1. AuAg4 (I4/m): EAM (force field) elastic constant C44 50.67 GPa, Poisson's ratio (Hill average) 0.357, longitudinal speed of sound in a polycrystal 3.472 km/s, transverse speed of sound in a polycrystal 1.636 km/s, elastic Debye temperature 213.7 K
2. BaAu₂Ga₂ (I4/mmm): DFT (PBEsol) density of states within about 0.2 eV of the Fermi level 0.570 states/eV per atom, shear modulus (Hill average) 19.39 GPa, Young's modulus (Hill average) 53.34 GPa, elastic constant C11 113.6 GPa, elastic constant C12 39.64 GPa, elastic constant C13 61.88 GPa
3. TiCoSn (P6₃/mmc), neutral Co-site vacancy, relative to the pure elements, supercell of 36 atoms: hybrid DFT (HSE06) (remark: doubtful: it includes the strain energy of another functional's geometry) defect formation energy -0.15 eV
4. TaW₃Se₅Te₃ (P3m1), Cl-on-Se substitution (site 1 of 5), substituted fraction x = 1/15: hybrid DFT (HSE06) density of states within about 0.4 eV of the Fermi level 0.274 states/eV per atom
5. Sn₃SeTe₂ (P3̄m1), (112̄0) facet, 8.7 Å slab: MGGAC ionization potential 4.96 eV
6. stannite Cu₂HgGeS₄ (I4̄2m), Si-on-Hg substitution, substituted fraction x = 1/4: r2SCAN+D3(BJ) (remark: doubtful: the moment doesn't fit the electron count, so bands are partly filled on this k-mesh) calculated gap between filled and empty levels 0.000 eV
7. FeNbGe₂ (P4/nmm), (100) facet, 3.6 Å slab: hybrid DFT (HSE06) calculated band gap 0.00 eV
8. TaW₂Mo (Imm2), (010) facet, 11.2 Å slab: DFT (PBEsol) surface energy 3.29 J/m²